Calculated properties

Within PBEsol ΔSCF on r²SCAN+rVV10 geometries, a C atom (in C3H9Si; bonded to 3 H and Si; C-Si 1.88 Å) of reacted SiMe3Cl (split into C3H9Si (on O) and Cl (on Sn)) on clean rutile SnO2(110) (surface coverage 0.78 nm⁻²) (remark: not checked against measurements; other products may be lower) is found to have a shift of the carbon 1s binding energy from that of carbon bonded to 3 H and one Si in trimethylsilyl chloride vapour of -0.21 eV.
A vacancy of O in ZrSiO4 [I41/amd] (charge +1, spin 1/2, about Cs symmetry, nucleus: Zr with 7 O at 2.03 to 2.27 Å, 3.78 Å from the atom with the most spin) was studied in HSE06 (remark: this charge is never the stable one; the isotropic part is numerically unsure by about 3 MHz; the isotropic part lacks core polarization), where its ⁹¹Zr principal hyperfine coupling constant of smallest magnitude equals -4.93 MHz, its zirconium-91 principal hyperfine coupling (intermediate in magnitude) equals -6.57 MHz and its A(⁹¹Zr) principal value (largest in magnitude) equals -18.0 MHz.
Within DD-PBE0 on r²SCAN geometries, silver interstitial in amorphous SiBCN with 8% hydrogen (EF = Eg/2 above the VBM) (remark: not checked against measurements; the glass is a bond-switching model; no lower charge was tried; the guest binds to a flaw of the glass in some cells) is found to have a most stable charge state of 1 e.
polar orthorhombic (Pca21) Hf0.5Zr0.5O2 with La on 12.5% of the cation sites and F on 6.25% of the anion sites (no applied stress, one SQS realization with cell contents Hf14Zr14La4O60F4) was studied in LDA (remark: not checked against measurements), where its Hill bulk modulus, BH equals 213 GPa and its polycrystalline shear modulus in the Hill approximation equals 94 GPa.
Within r2SCAN, a Zn atom (bonded to 4 O; 3.53 Å from the defect) at interstitial H (charge +1; as a hydroxyl; nearest metals Zn at 2.4 Å, Zn at 2.4 Å, Zn at 2.5 Å, Zn at 2.5 Å and Zn at 2.7 Å) in amorphous Ga-Zn oxide (Ga:Zn = 1:5) (remark: not checked against measurements; a learned potential made the glass; without the cell's charged background, about 0.2 eV higher per unit of positive charge; with the core hole its sign may differ) is found to have an initial-state Zn 1s core-level binding energy shift relative to the Zn average in the defect-free film of 0.16 eV and an initial-state zinc 1s core-electron binding energy minus that of the same atom without the defect of 0.47 eV.
The reaction N-H* + N-Zr(C5H5)(NMe2)2* → (N)2Zr(C5H5)(NMe2)* + HNMe2 (later ligand exchange; following N-H* + ZrCp(NMe2)3 → N-Zr(C5H5)(NMe2)2* + HNMe2; the grafted Zr is bonded to one NH of the surface) on β-Si3N4(0001) functionalized with 6.0 NH2 and 6.0 NH per square nanometer (in-plane supercell area of 1.50 nm²) was studied in rev-vdW-DF2//r²SCAN+rVV10 (remark: r2SCAN+rVV10 missed its lab check on barriers; may be largely strain), where its barrier height ΔE‡ equals 0.75 eV and its reverse barrier from the adsorbed products equals 0.85 eV.
Within r²SCAN on HSE06 geometries, W on Hf's site next to a vacancy of Hf in monoclinic HfO2 [P21/c] (charge -1, spin 1/2, about C1 symmetry, nucleus: O with 3 Hf at 2.05 to 2.15 Å, 2.57 Å from the atom with the most spin) (remark: this charge is never the stable one) is found to have a CQ(¹⁷O) of -1.07 MHz and a spin density integrated over the atom's Voronoi cell of 0.080 electrons.
the gas-phase dissociative electron attachment e⁻ + WO2(NEt2)2 → WO2(NEt2)⁻ + NEt2 was studied in PBE0-D3(BJ)//ωB97X-D3(BJ) (remark: not checked against measurements), where its 0 K thermochemical limit for the reaction equals 2.20 eV.
Within r2SCAN, an O atom (bonded to 1 In and 2 Zn at 1.94 to 2.08 Å) in amorphous InZnO_x (In/Zn = 2/1) (pristine, quenched model 7) (remark: such values missed their lab check; a learned potential made the glass) is found to have a C_Q(¹⁷O) of 6.28 MHz and an EFG asymmetry parameter η of 0.03.
Within r2SCAN, the (V_As–C_As) defect complex in B3 aluminum arsenide (charge 0, Cs symmetry, local vibrational mode: the 2nd highest of 11 found about its light atoms) (remark: the defect has a further local mode, which wasn't calculated) is found to have a ¹²C→¹³C isotope shift of the harmonic frequency for the defect's C atom of -19.7 cm⁻¹.
the aqueous-phase attack of the OH⁻ ion that cleaves the Si–N bond of SiF3-NHSiH3 (a cluster representing silicon nitride) (microsolvated by 2 extra waters, 1 mol/L etchant, associative route, not the most favorable path found) was studied in ωB97M-V/C-PCM//B3LYP-D4 (remark: this method missed its lab check; ωB97M-V's Si-N barriers are far below those from measured etch rates), where its free energy of activation ΔG_act (25 °C, max. rise from reactants or any prior minimum) equals 71.7 kJ/mol.
Within PBEsol, polar orthorhombic (Pca21) Hf0.5Zr0.5O2 with Gd on 6.25% of the cation sites, Ti on 3.12% of the cation sites and compensating vacancies on 1.56% of the O sites (stress-free, one quasi-random Zr15Hf14Gd2TiO63 cell, single domain, axis 1 the long one and 3 along the polarization as counted from fluorite) (remark: not checked against measurements) is found to have a stiffness matrix element C44 of 76 GPa, a stiffness matrix element C55 of 73 GPa and a stiffness matrix element C66 of 110 GPa.
Within PBEsol ΔSCF on r²SCAN+rVV10 geometries, a W atom (in CH3Cl3W; bonded to C and 3 Cl, and to O of the surface) of the adsorbed product of the step O-WCl4* + AlMe3 → O-WMeCl3* + AlMe2Cl (earlier: WCl5 binds at O-H and loses Cl as HCl) on (101) surface of α-cristobalite SiO2 with a single-silanol density of 4.9 nm⁻² (surface coverage 0.61 nm⁻²) (remark: not checked against measurements; the product may have lower forms; about the mean of a spin-split line; less sure for a transition metal in a compound) is found to have a shift in W 4f7/2 core ionisation energy relative to tungsten attached to 6 F in WF6 gas of -5.11 eV.
Within r²SCAN+rVV10//rev-vdW-DF2, CH3O adsorbed on Ru(0001) precovered with 1.3 dmpd per nm² (1.59 nm² cell, dmpd: 2,4-dimethylpentadienyl) (remark: the same calculation in rev-vdW-DF2 missed its lab check on clean surfaces; the clean surface's cell may differ in width) is found to have a shift in adsorption energy vs. the clean surface (positive if weaker) of 0.14 eV.
a vertical heterostructure of one SnS2 monolayer on one polar α-In2Se3-type Al2Se3 monolayer (1×1 on 1×1 supercell, polar layer strained to match, polarization pointing away from SnS2, which sits on the sixfold-coordinated side) was studied in HSE06 on r²SCAN+rVV10 geometries (remark: not checked against measurements), where its calculated bandgap energy equals 1.96 eV.
CHOH adsorbed on PF3-precovered Ir(111) with 2.9 PF3 per nm² (in-plane cell area 1.03 nm²) was studied in rev-vdW-DF2, where its nearest-neighbour C_ads–Ir_surf distance equals 1.91 Å, its intramolecular C–H bond length of the adsorbed species equals 1.10 Å, its intramolecular C–O bond length of the adsorbed species equals 1.31 Å and its intramolecular O–H bond length of the adsorbed species equals 0.99 Å.